First-principles data

## cubic Laves phase SrIr2, neutral N interstitial (N(i)), supercell size: 24 atoms
r2SCAN meta-GGA results
maximum host-atom displacement: 0.340 angstrom

## TaNbP2 in #44
PET-OMat-S (machine-learned potential) results
bulk modulus: 197 GPa

## Ti2GaAs3 in #187, neutral As vacancy (V(As)) (6-fold site), supercell size: 24 atoms
r2SCAN+rVV10 results
electronic density of states near the Fermi level (within about 0.4 eV): 0.487 states/eV per atom

## TiW2MoSe4Te3S in #6
PBE+D3(BJ) results
average bond length from W to its 6 closest atoms: 2.596 angstrom
average bond length from Ti to its 6 closest atoms: 2.647 angstrom

## GaAl3PAs3 in R3m, neutral Al-on-As antisite (next to 3 Al and 1 Ga), 32-atom cell, from the pure elements
rSCAN results
remark: doubtful: it includes the strain energy of another functional's geometry
E_form: 3.35 eV

## PtPdSe4 in P21/c, (001) surface, 11.8 Å film
DFT (PBE) results
E_vac − E_CBM: 4.42 eV

## CaLaCu4Ge4 in C2/m
DFT (PBE) results
electronic density of states near the Fermi level (within about 0.2 eV): 0.336 states/eV per atom

## (100)-oriented Ti2CO2 surface in #119, 4.9-Å-thick slab
DFT-LDA results
calculated E_g: 0.00 eV

## TiTaNbC3 in #156, Hf replacing Ti (Hf(Ti)), 1-in-4 replacement
RPBE results
electronic density of states near the Fermi level (within about 0.4 eV): 0.327 states/eV per atom

## TiIrSi2 in #26
DFT (PBE) results
a: 3.862 angstrom
length of lattice vector b: 4.677 angstrom
c: 6.365 angstrom
ρ_calc: 8.557 g cm⁻³
avg. NN distance r_NN: 2.411 angstrom
minimum atomic pair distance r_min: 2.406 angstrom

## (100)-oriented In2AlAs3 surface in #119, 10.5-Å-thick slab
DFT (PBE) results
ionization potential (IP): 4.93 eV

## (11-20)-oriented PdAu surface in #166, 8.5-Å-thick slab
EAM (force field) results
surface energy γ: 1.43 J/m²

## (0001)-oriented ε-Fe surface, 15.4-Å-thick slab
DFT-LDA results
remark: doubtful
workfunction: 5.24 eV
experiment: Fe (Im-3m): work function = 4.31 eV (recommended value for pure surface)

## (11-20)-oriented PbSnSeTe surface in #160, 4.4-Å-thick slab
DFT (PBEsol) results
avg. NN distance r_NN: 2.805 angstrom
height difference between the highest and lowest nuclei in the film: 2.190 angstrom
minimum atomic pair distance r_min: 2.726 angstrom

## (010)-oriented CdHgZnTe3 surface in #44, 9.0-Å-thick slab
DFT-LDA results
remark: doubtful: it includes the strain energy of another functional's geometry
surface energy γ: 0.32 J/m²

## TiNbSi4 in #22
DFT (PBE) results
a: 4.818 angstrom
length of lattice vector b: 8.331 angstrom
c: 8.638 angstrom